DFT results

| crystal | space group | theory | result |
|---|---|---|---|
| strontium titanium niobium oxide (SrTi₂Nb₂O₆) | P4/mmm | r²SCAN+U | ρ × λ (worst axis) 142 ×10⁻¹⁶ Ω m² |
| ZrRu₄Ga₃ intermetallic | R3̄m | r²SCAN | ρ × λ (worst axis) 13.6 ×10⁻¹⁶ Ω m² |
| MnCo₅Ga₂ intermetallic | I4/mmm | r²SCAN | ρ × λ (worst axis) 15.2 ×10⁻¹⁶ Ω m²; spin polarization of the current 75 % |
| BaPdCuAl₅ intermetallic | Imm2 | r²SCAN | ρ × λ (worst axis) 21.9 ×10⁻¹⁶ Ω m² |
| HfIr₄Zn₂Ga intermetallic | P4/mmm | r²SCAN | ρ × λ (worst axis) 19.7 ×10⁻¹⁶ Ω m² |
| titanium ruthenium sulfide (Ti₄RuS₈) | C2/m | r²SCAN | ρ × λ (worst axis) 63.9 ×10⁻¹⁶ Ω m² |
| Au2InGa | C2/m | r²SCAN | ρ × λ (worst axis) 10.2 ×10⁻¹⁶ Ω m² |
| NaAmBO₃ | C2/m | r²SCAN | ρ × λ (worst axis) 449 ×10⁻¹⁶ Ω m²; spin polarization of the current 100 % |
| Ta2NbRh3 | Pmma | r²SCAN | ρ × λ (worst axis) 13.5 ×10⁻¹⁶ Ω m² |
| thorium plutonium phosphide (ThPuP₂) | R3̄m | r²SCAN | ρ × λ (worst axis) 91.6 ×10⁻¹⁶ Ω m² |
| LiV4Ru5 | P4/mmm | r²SCAN | ρ × λ (worst axis) 46.3 ×10⁻¹⁶ Ω m²; spin polarization of the current 2 % |
| ordered Ba₀.₅Sr₀.₅ZnSi | P3̄m1 | r²SCAN | ρ × λ (worst axis) 152 ×10⁻¹⁶ Ω m² |
| Sr₆CaMg₅ intermetallic | Cmmm | r²SCAN | ρ × λ (worst axis) 29.3 ×10⁻¹⁶ Ω m² |
| TiTa₆W₂ intermetallic | C2/m | r²SCAN | ρ × λ (worst axis) 13.5 ×10⁻¹⁶ Ω m² |
| Y₂Ru₃Rh intermetallic | R3̄m | r²SCAN | ρ × λ (worst axis) 21.5 ×10⁻¹⁶ Ω m² |
| Sr₂ZnSn₃ intermetallic | P6₃/mmc | r²SCAN | ρ × λ (worst axis) 217 ×10⁻¹⁶ Ω m² |
| YRu2B2 | I4/mmm | r²SCAN | ρ × λ (worst axis) 28.1 ×10⁻¹⁶ Ω m² |
| niobium palladium arsenide (Nb₉PdAs₇) | P6̄ | r²SCAN | ρ × λ (worst axis) 74.8 ×10⁻¹⁶ Ω m² |
| V₅Ga₄ intermetallic | I4/mmm | r²SCAN | ρ × λ (worst axis) 43.8 ×10⁻¹⁶ Ω m²; spin polarization of the current 47 % |
| LiSr2Ge3 | Fmmm | r²SCAN | ρ × λ (worst axis) 157 ×10⁻¹⁶ Ω m² |
| Ta₅W₄Rh intermetallic | P4/mmm | r²SCAN | ρ × λ (worst axis) 17.6 ×10⁻¹⁶ Ω m² |
| Zr₆InBi₂ intermetallic | P6̄2m | r²SCAN | ρ × λ (worst axis) 78.9 ×10⁻¹⁶ Ω m² |
| Au₅Zn₂Al intermetallic | Pbam | r²SCAN | ρ × λ (worst axis) 11.3 ×10⁻¹⁶ Ω m² |
| Mn₅Sn₇ intermetallic | I4mm | r²SCAN | ρ × λ (worst axis) 29.2 ×10⁻¹⁶ Ω m²; spin polarization of the current -9 % |